Computed values

We ran r2SCAN meta-GGA on Y2HfTiO7 [Cm] and found that its electron effective mass m* is 2.44 m_e. We ran DFT (PBEsol) on FeCo2Pd [P4/mmm] and found that its DOS near E_F (about ±0.2 eV) is 0.918 states/eV per atom, its average band velocity magnitude at E_F is 3.418 10⁵ m/s, its DOS spin polarization near E_F is -65.36 %, its maximum local spin moment is 2.765 μ_B, its ħω_p (directional average) is 6.247 eV and its basal-plane Drude plasma energy ħω_p is 6.206 eV.